Within PBE0-D3(BJ), gaseous [RhCl(cod)]2 (cod: 1,5-cyclooctadiene) is found to have a dipole moment of 3.59 D, a HOMO energy, E_HOMO of -5.90 eV, a calculated energy difference between the LUMO and the HOMO of 4.74 eV, a zero-point correction of 974.4 kJ mol⁻¹, a standard-state entropy at 298 K of 607 J/(mol K) and a strongest IR band position (harmonic) of 3019 cm-1.
The Li_{Al} defect in zinc blende aluminum arsenide (net charge -2 e) was studied in PBEsol (partly with r2SCAN force constants) + T-matrix (remark: not checked against measurements; the defect's scattering is probably a little low; a weak resonance can come from the cell's size; the change in the bonds probably reaches beyond the atoms calculated), where its phonon-scattering resonance frequency f_res equals 4.1 THz.
Within ωB97M-V//ωB97X-D3(BJ), formation of the Co(SiH3)(CO)2⁻ product ion from gas-phase Co(SiH3)(CO)3⁻ by CO loss (remark: not checked against measurements; the double hybrid and the other functionals disagree) is found to have an energy of dissociation at 0 K of 1.46 eV.
Within r²SCAN, an O atom (bonded to 1 In, 1 Ga and 1 Zn; 3.48 Å from the defect) at interstitial H (charge +1; as a hydroxyl; nearest metals Zn at 2.3 Å, In at 2.5 Å, In at 2.6 Å, Ga at 2.8 Å and Zn at 3.0 Å) in glassy InGaZnO4 (remark: such values missed their lab check; a learned potential made the glass) is found to have a C_Q (e²qQ/h) of ¹⁷O of 5.38 MHz and an EFG asymmetry parameter η of 0.35.